Crystal & Symmetry & Method & Volume [Å³/atom] \\
\hline
ZrCuAl intermetallic & Imma, #74 & r²SCAN & 16 \\
B27 HfB & - & r²SCAN+rVV10 & 13 \\